Calculated properties

When monoclinic potassium hydrogen phosphoramidate in P21/c, #14 (300 K) is calculated with DFT (r2SCAN), the lattice thermal conductivity within one 100 nm grain (a) is 1.9 W/(m K), the lattice thermal conductivity within one 100 nm grain (b) is 1.2 W/(m K) and the lattice thermal conductivity within one 100 nm grain (c) is 1.4 W/(m K). When monoclinic Cr1 P1 S3 Se1 in C2/m, #12 (600 K) is calculated with r2SCAN+rVV10, the lattice thermal conductivity within one 100 nm grain (a) is 4.8 W/(m K), the lattice thermal conductivity within one 100 nm grain (b) is 3.1 W/(m K) and the lattice thermal conductivity within one 100 nm grain (c) is 0.62 W/(m K). When CuAl3P2Se2 in P-4m2 (at 600 K) is calculated with DFT (r2SCAN), the lattice thermal conductivity within one 100 nm grain (a) is 3.5 W/(m K), the lattice thermal conductivity within one 100 nm grain (b) is 3.5 W/(m K) and the lattice thermal conductivity within one 100 nm grain (c) is 1.0 W/(m K). When chalcopyrite BeSnP2 (300 K) is calculated with DFT (r2SCAN), the lattice thermal conductivity within one 100 nm grain (a) is 9.4 W/(m K), the lattice thermal conductivity within one 100 nm grain (b) is 9.4 W/(m K) and the lattice thermal conductivity within one 100 nm grain (c) is 8.8 W/(m K). We ran DFT (r2SCAN) on BiScO4 in Cmmm (at 300 K) and found that its lattice thermal conductivity within one 100 nm grain (a) is 10 W/(m K), its lattice thermal conductivity within one 100 nm grain (b) is 8.9 W/(m K) and its lattice thermal conductivity within one 100 nm grain (c) is 20 W/(m K). When orthorhombic Ag1 Co1 F8 Ni2 in Cmmm, #65 (300 K) is calculated with r2SCAN+U, the lattice thermal conductivity within one 100 nm grain (a) is 3.9 W/(m K), the lattice thermal conductivity within one 100 nm grain (b) is 3.5 W/(m K) and the lattice thermal conductivity within one 100 nm grain (c) is 4.2 W/(m K). When monoclinic B4 Bi1 Mn3 O12 in C2, #5 (600 K) is calculated with r2SCAN+U, the lattice thermal conductivity within one 100 nm grain (a) is 2.5 W/(m K), the lattice thermal conductivity within one 100 nm grain (b) is 3.0 W/(m K) and the lattice thermal conductivity within one 100 nm grain (c) is 1.5 W/(m K). When MgAs2O6 in P-31m (at 600 K) is calculated with DFT (r2SCAN), the lattice thermal conductivity within one 100 nm grain (a) is 8.8 W/(m K), the lattice thermal conductivity within one 100 nm grain (b) is 8.8 W/(m K) and the lattice thermal conductivity within one 100 nm grain (c) is 3.4 W/(m K). When triclinic Ni9 O10 Zn1 in P-1, #2 (300 K) is calculated with r2SCAN+U, the lattice thermal conductivity within one 100 nm grain (a) is 12 W/(m K), the lattice thermal conductivity within one 100 nm grain (b) is 11 W/(m K) and the lattice thermal conductivity within one 100 nm grain (c) is 11 W/(m K). We ran r2SCAN+U+rVV10 on monoclinic Cl6 K1 Mg1 Ti1 in C2/c, #15 (300 K) and found that its lattice thermal conductivity within one 100 nm grain (a) is 1.2 W/(m K), its lattice thermal conductivity within one 100 nm grain (b) is 1.1 W/(m K) and its lattice thermal conductivity within one 100 nm grain (c) is 0.51 W/(m K). When orthorhombic Ba2 Lu2 O5 in Ima2, #46 (600 K) is calculated with DFT (r2SCAN), the lattice thermal conductivity within one 100 nm grain (a) is 1.2 W/(m K), the lattice thermal conductivity within one 100 nm grain (b) is 1.2 W/(m K) and the lattice thermal conductivity within one 100 nm grain (c) is 1.2 W/(m K). When tetragonal caesium uranate in I4/mmm, #139 (600 K) is calculated with DFT (r2SCAN), the lattice thermal conductivity within one 100 nm grain (a) is 2.3 W/(m K), the lattice thermal conductivity within one 100 nm grain (b) is 2.3 W/(m K) and the lattice thermal conductivity within one 100 nm grain (c) is 0.66 W/(m K). We ran DFT (r2SCAN) on CoAs2 in P21/c (at 600 K) and found that its lattice thermal conductivity within one 100 nm grain (a) is 8.7 W/(m K), its lattice thermal conductivity within one 100 nm grain (b) is 10 W/(m K) and its lattice thermal conductivity within one 100 nm grain (c) is 9.4 W/(m K). We ran r2SCAN+rVV10 on orthorhombic ordered Hg0.5Cd0.5Se in Pmn21, #31 (300 K) and found that its lattice thermal conductivity within one 100 nm grain (a) is 0.60 W/(m K), its lattice thermal conductivity within one 100 nm grain (b) is 0.42 W/(m K) and its lattice thermal conductivity within one 100 nm grain (c) is 0.43 W/(m K). When orthorhombic As1 P1 Sn1 Zn1 in I212121, #24 (300 K) is calculated with DFT (r2SCAN), the lattice thermal conductivity within one 100 nm grain (a) is 6.5 W/(m K), the lattice thermal conductivity within one 100 nm grain (b) is 6.8 W/(m K) and the lattice thermal conductivity within one 100 nm grain (c) is 5.8 W/(m K). We ran DFT (r2SCAN) on orthorhombic Ba1 Mg2 S3 in Immm, #71 (300 K) and found that its lattice thermal conductivity within one 100 nm grain (a) is 2.5 W/(m K), its lattice thermal conductivity within one 100 nm grain (b) is 3.1 W/(m K) and its lattice thermal conductivity within one 100 nm grain (c) is 1.6 W/(m K). We ran DFT (r2SCAN) on hexagonal C40 titanium disilicide (600 K) (remark: metallic, and in good metals electrons carry most of the heat; by r2SCAN, their part is 54 W/(m K) at 300 K; the lattice part leaves out scattering by electrons, so may be too high) and found that its lattice thermal conductivity within one 100 nm grain (a) is 7.2 W/(m K), its lattice thermal conductivity within one 100 nm grain (b) is 7.2 W/(m K) and its lattice thermal conductivity within one 100 nm grain (c) is 8.1 W/(m K). We ran DFT (r2SCAN) on tetragonal Cu2 Mg1 Se4 Si1 in I-42m, #121 (300 K) and found that its lattice thermal conductivity within one 100 nm grain (a) is 2.4 W/(m K), its lattice thermal conductivity within one 100 nm grain (b) is 2.4 W/(m K) and its lattice thermal conductivity within one 100 nm grain (c) is 1.8 W/(m K). When trigonal Sc1 Si1 Te3 in P-31m, #162 (300 K) is calculated with r2SCAN+rVV10, the lattice thermal conductivity within one 100 nm grain (a) is 3.8 W/(m K), the lattice thermal conductivity within one 100 nm grain (b) is 3.8 W/(m K) and the lattice thermal conductivity within one 100 nm grain (c) is 0.74 W/(m K). When monoclinic ordered Ba0.5Sr0.5As2 in Pm, #6 (600 K) is calculated with r2SCAN+rVV10 (remark: metallic, and in good metals electrons carry most of the heat; the lattice part leaves out scattering by electrons, so may be too high), the lattice thermal conductivity within one 100 nm grain (a) is 0.85 W/(m K), the lattice thermal conductivity within one 100 nm grain (b) is 1.8 W/(m K) and the lattice thermal conductivity within one 100 nm grain (c) is 0.56 W/(m K). We ran DFT (r2SCAN) on triclinic disodium calcium diphosphate in P-1, #2 (300 K) and found that its lattice thermal conductivity within one 100 nm grain (a) is 1.3 W/(m K), its lattice thermal conductivity within one 100 nm grain (b) is 1.4 W/(m K) and its lattice thermal conductivity within one 100 nm grain (c) is 1.2 W/(m K). When Ba2GeAs2 in P21/c (at 300 K) is calculated with r2SCAN+rVV10, the lattice thermal conductivity within one 100 nm grain (a) is 1.2 W/(m K), the lattice thermal conductivity within one 100 nm grain (b) is 1.3 W/(m K) and the lattice thermal conductivity within one 100 nm grain (c) is 1.3 W/(m K). We ran r2SCAN+U on orthorhombic Al1 Co2 O4 in Imma, #74 (600 K) and found that its lattice thermal conductivity within one 100 nm grain (a) is 12 W/(m K), its lattice thermal conductivity within one 100 nm grain (b) is 12 W/(m K) and its lattice thermal conductivity within one 100 nm grain (c) is 10 W/(m K). We ran DFT (r2SCAN) on arsenopyrite-type FeAsTe (300 K) and found that its lattice thermal conductivity within one 100 nm grain (a) is 8.5 W/(m K), its lattice thermal conductivity within one 100 nm grain (b) is 9.6 W/(m K) and its lattice thermal conductivity within one 100 nm grain (c) is 9.6 W/(m K). When orthorhombic strontium metavanadate in Pnma, #62 (600 K) is calculated with DFT (r2SCAN), the lattice thermal conductivity within one 100 nm grain (a) is 1.3 W/(m K), the lattice thermal conductivity within one 100 nm grain (b) is 3.6 W/(m K) and the lattice thermal conductivity within one 100 nm grain (c) is 1.1 W/(m K). We ran r2SCAN+rVV10 on monoclinic As1 In3 Te3 in Cm, #8 (300 K) and found that its lattice thermal conductivity within one 100 nm grain (a) is 1.2 W/(m K), its lattice thermal conductivity within one 100 nm grain (b) is 2.6 W/(m K) and its lattice thermal conductivity within one 100 nm grain (c) is 1.3 W/(m K). When orthorhombic ytterbium dibromide in Pbca, #61 (300 K) is calculated with r2SCAN+rVV10, the lattice thermal conductivity within one 100 nm grain (a) is 0.92 W/(m K), the lattice thermal conductivity within one 100 nm grain (b) is 0.55 W/(m K) and the lattice thermal conductivity within one 100 nm grain (c) is 0.86 W/(m K). We ran r2SCAN+U on kutnohorite CaMn(CO3)2 (300 K) and found that its lattice thermal conductivity within one 100 nm grain (a) is 3.9 W/(m K), its lattice thermal conductivity within one 100 nm grain (b) is 3.9 W/(m K) and its lattice thermal conductivity within one 100 nm grain (c) is 3.3 W/(m K). When BiMnSe2I in C2/m (at 300 K) is calculated with r2SCAN+rVV10, the lattice thermal conductivity within one 100 nm grain (a) is 0.61 W/(m K), the lattice thermal conductivity within one 100 nm grain (b) is 1.2 W/(m K) and the lattice thermal conductivity within one 100 nm grain (c) is 0.61 W/(m K). When orthorhombic potassium metastannate in Pnma, #62 (300 K) is calculated with DFT (r2SCAN), the lattice thermal conductivity within one 100 nm grain (a) is 2.2 W/(m K), the lattice thermal conductivity within one 100 nm grain (b) is 1.0 W/(m K) and the lattice thermal conductivity within one 100 nm grain (c) is 0.88 W/(m K). When triclinic Bi1 O5 Sr1 V1 in P-1, #2 (300 K) is calculated with DFT (r2SCAN), the lattice thermal conductivity within one 100 nm grain (a) is 2.0 W/(m K), the lattice thermal conductivity within one 100 nm grain (b) is 1.7 W/(m K) and the lattice thermal conductivity within one 100 nm grain (c) is 2.2 W/(m K). We ran r2SCAN+U on triclinic Ca1 Co1 O7 P2 in P-1, #2 (300 K) and found that its lattice thermal conductivity within one 100 nm grain (a) is 1.6 W/(m K), its lattice thermal conductivity within one 100 nm grain (b) is 1.8 W/(m K) and its lattice thermal conductivity within one 100 nm grain (c) is 2.0 W/(m K).